{"formula": "TaTe4", "sg": "P4/mcc", "case": "-3.6% biaxial strain in the (001) plane", "xc": "DFT-PBE", "lowest optical phonon frequency at Γ (imaginary shown as negative) [1/cm]": -74.20}
{"formula": "CdNa2F2Cl2", "sg": "P4/mmm", "xc": "PET-MAD-S 1.6+D3(BJ) (machine-learned potential)", "lowest optical phonon frequency at Γ (imaginary shown as negative) [1/cm]": -122.2}
{"formula": "CuAu-ordered Ga2SbAs", "sg": "P-4m2", "xc": "revTPSS", "lowest optical phonon frequency at Γ (imaginary shown as negative) [1/cm]": 58.69}
{"formula": "InNaS2", "sg": "Pna21", "xc": "SevenNet-l3i5 (machine-learned potential)", "lowest optical phonon frequency at Γ (imaginary shown as negative) [1/cm]": 50.62}
{"formula": "C", "sg": "Fd-3m", "case": "-0.5% biaxial strain in the (111) plane", "xc": "non-SCC DFTB (tight binding)", "lowest optical phonon frequency at Γ (imaginary shown as negative) [1/cm]": 1374}
{"formula": "CuLi2As", "sg": "Fm-3m", "xc": "PW91", "lowest optical phonon frequency at Γ (imaginary shown as negative) [1/cm]": 54.84}
{"formula": "hafnium disulfide", "sg": "P-3m1", "case": "in the HfSe2 lattice", "xc": "DFT (LDA)", "lowest optical phonon frequency at Γ (imaginary shown as negative) [1/cm]": 144.3}
{"formula": "SbVC2", "case": "isolated sheet, isotropic in-plane strain of -1.2%", "xc": "DFT-PBE", "lowest optical phonon frequency at Γ (imaginary shown as negative) [1/cm]": 101.4}
{"formula": "In2Si3O9", "sg": "P63/mcm", "xc": "MACE-MPA-0 (machine-learned potential)", "lowest optical phonon frequency at Γ (imaginary shown as negative) [1/cm]": 88.90}
{"formula": "Sn2GeC", "sg": "P-4m2", "xc": "SevenNet-0 (machine-learned potential)", "remark": "doubtful: it relaxed to a cell whose proportions differ from the given one's by over 8%", "lowest optical phonon frequency at Γ (imaginary shown as negative) [1/cm]": 75.75}
{"formula": "ferroelectric sodium nitrite", "case": "uniaxial [010] strain of +1.6%, laterally clamped", "xc": "DFT-PBE", "lowest optical phonon frequency at Γ (imaginary shown as negative) [1/cm]": 115.8}
{"formula": "Nb2Ti2CN3", "sg": "Pmmm", "xc": "PET-OMAD-S (machine-learned potential)", "lowest optical phonon frequency at Γ (imaginary shown as negative) [1/cm]": 141.8}
{"formula": "Si3GeSn2", "sg": "I-4m2", "case": "at p = 3 GPa", "xc": "DFT-PBE", "lowest optical phonon frequency at Γ (imaginary shown as negative) [1/cm]": 60.83}
{"formula": "HgCd2BeS4", "sg": "Pm", "xc": "PET-OMAD-S (machine-learned potential)", "lowest optical phonon frequency at Γ (imaginary shown as negative) [1/cm]": 30.32}
{"formula": "CoPtSi", "sg": "P63/mmc", "xc": "SevenNet-l3i5 (machine-learned potential)", "lowest optical phonon frequency at Γ (imaginary shown as negative) [1/cm]": -122.8}
{"formula": "MgKAs", "sg": "P4/nmm", "case": "-3% (100) biaxial strain", "xc": "PET-OMAD-S (machine-learned potential)", "lowest optical phonon frequency at Γ (imaginary shown as negative) [1/cm]": 103.3}